DFT results

- GeSi2 (P-3m1), neutral Si vacancy (next to 1 Ge and 3 Si), 24-atom cell: DFT (PBEsol) calculated HOMO-LUMO energy gap ΔE$_{HL}$ 0.000 eV
- Ta3VSe8 (C2/m), sheet, 2 layers: PBE+D3(BJ) cleavage energy E$_{cl}$ 0.56 J m⁻²
- W3Mo2 (C2/m), (001) surface, 10.0 Å film: rev-vdW-DF2 density of electronic states g(E) within roughly 0.2 eV on either side of the Fermi level 0.699 states/eV per atom
- AlGaInN$_3$ (Imm2), neutral In vacancy, vs. pure elements, 30 atoms/cell: DFT (PBE) (remark: doubtful: it includes the strain energy of another functional's geometry) E$_f$ 4.99 eV
- CdZn3S4 (P3m1), (11-20) surface, 7.8 Å film: PBE+D3(BJ) (remark: doubtful: it includes the strain energy of another functional's geometry) surface formation energy 0.65 J m⁻²
- ordered InP$_{0.5}$Sb$_{0.5}$ (R3m), In-site Mg (next to 1 P and 3 Sb), 1 out of 14: PW91 density of electronic states g(E) within roughly 0.4 eV on either side of the Fermi level 0.132 states/eV per atom
- MgTiCo6C2 (P4/mmm), neutral Ti-on-Mg antisite, 40-atom cell: DFT (PBEsol) mean radial shift ⟨Δr⟩ of the defect's first neighbours (negative if inward) -0.098 angstrom, max. displacement of host atoms 0.223 angstrom
- HfSSe (P3m1), atomically thin sheet, 1L: HSE06@PBE calculated VBM–CBM gap 1.54 eV
- α-OSn (P4/nmm), O-site N, 1 out of 16: PBE+D3(BJ) lattice parameter a 3.826 angstrom, unit-cell parameter c 4.734 angstrom, average distance from the impurity site to the 4 nearest atoms 2.180 angstrom, ΔV/V (per-atom volumes) -1.055 %
- AsB$_2$N (R3m): DFT (PBEsol) cell volume per atom 9.7 A^3/atom
- orthorhombic MgSiN2 (Pna21), (010) surface, 6.5 Å film: HSE06@PBE ionisation energy 6.31 eV
- alpha-AlLiO$_2$: GW (G0W0@PBE) calculated VBM–CBM gap 9.26 eV
- B20 GeRu(001) surface (P2$_1$3), slab thickness = 7.2 Å: r²SCAN+rVV10 WF 4.73 eV
- Fe2CoPd (P4/mmm), (110) surface, 7.8 Å film: DFT (PBE) (remark: doubtful) electron spin polarization in an energy window around E$_F$ -53.97 %
- MoSi$_4$Ti$_2$W (Pmm2), (001) biaxial strain ε$_∥$ = +1.5%, ordered-cell indexing: DFT (PBEsol) density of electronic states g(E) within roughly 0.4 eV on either side of the Fermi level 0.449 states/eV per atom
- Mg3H2Cl4 (I4/mmm): MACE-MPA-0 (machine-learned potential) incompressibility 25 GPa
- As$_{12}$LaOs$_4$ (Im$\bar{3}$), neutral antisite Os on the As sublattice, vs. pure elements, 34 atoms/cell: DFT (r2SCAN) E$_f$ 2.51 eV
- Ir2AlSi2 (P-3m1), (10-10) surface, 3.6 Å film: DFT (PBE) WF 4.96 eV
- Hf$_2$KLaO$_6$ (I$\bar{4}$2m): DFT (r2SCAN) cell volume per atom 13.6 A^3/atom
- Ag$_2$AuIn (F222): DFT (LDA) density of electronic states g(E) within roughly 0.4 eV on either side of the Fermi level 0.290 states/eV per atom
- LaMn2Si2 (I4/mmm), (101) surface, 11.3 Å film: DFT (PBE) net magnetization 0.90 μ_B/atom
- N$_2$VW(100) surface (Imm2), slab thickness = 4.2 Å: SevenNet-0 (machine-learned potential) surface formation energy 2.04 J m⁻²
- Mg2NiZnSn2 (R3m): PET-OMat-S (machine-learned potential) elastic constant C$_{44}$ 27.44 GPa
- TaGa2Al (I-4m2), (100) surface, 7.6 Å film: DFT (r2SCAN) density of electronic states g(E) within roughly 0.2 eV on either side of the Fermi level 0.436 states/eV per atom
- ordered Si$_{0.5}$Ge$_{0.25}$Sn$_{0.25}$ (P3m1): DFT (LDA) density of electronic states g(E) within roughly 0.4 eV on either side of the Fermi level 0.143 states/eV per atom
- tetragonal BaF$_4$Sn, atomically thin sheet, 1L: HSE06@PBE E$_{vac}$ − E$_{CBM}$ 1.21 eV
- ZrPtSn (F-43m): DFT (r2SCAN) lattice parameter a 6.378 angstrom
- α-Bi(11$\bar{2}$0) surface, slab thickness = 6.9 Å: DFT (LDA) ionisation energy 4.73 eV
- CSi$_3$(11$\bar{2}$0) surface (R3m), slab thickness = 3.4 Å: PBE+D3 (remark: doubtful: it includes the strain energy of another functional's geometry) surface formation energy 0.83 J m⁻²
- HfTe$_5$ (Cmcm), atomically thin sheet, 2 monolayers: r²SCAN+D3(BJ) WF 4.36 eV
- BiSbTe$_3$ (R3m), atomically thin sheet, 2 monolayers: PBE+D3(BJ) average nearest-neighbor distance 3.051 angstrom, out-of-plane distance between the outermost atoms 17.53 angstrom, average spacing between adjacent layers 10.07 angstrom
- HfTe$_2$ (P$\bar{3}$m1), Te-site P, 1 out of 18: PET-OMat-S (machine-learned potential) (remark: doubtful: it includes the strain energy of another functional's geometry) substitutional energy 0.50 eV